| Formula | Symmetry | Theory | Result |
|---|---|---|---|
| NaTi2CO2 | P-3m1 | r2SCAN | mass density 4.35 g/cm3; cohesive energy 6.15 eV atom⁻¹; density of states at the Fermi energy 0.213 per eV per atom |
| PbTh2ON | I-4m2 | r2SCAN | net magnetization 0.00 Bohr magnetons per atom |